Calculated properties

bixbyite diindium trioxide [Ia-3], In vacancy defect complexed with a Zr dopant on an In site (Vac_In–Zr_In), q = -1, S = 1/2, 6-fold and 6-fold coordinated In sites with mean O–In distances of 2.18 and 2.19 Å, approximate C1 symmetry by PBEsol on HSE06 geometries (remark: this charge is never the stable one) => total net spin on indium atoms -0.02 electrons, total net spin on oxygen atoms 1.02 electrons, total net spin on zirconium atoms 0.00 electrons
elemental silicon (Si), substitutional S complexed with substitutional In (S_Si–In_Si), 0 charge state, S = 1/2, near-C3v symmetry by DD-PBE0 on HSE06 geometries (remark: probably depends on the cell's size) => total net spin on indium atoms 0.02 electrons, total net spin on sulfur atoms 0.04 electrons, total net spin on silicon atoms 0.94 electrons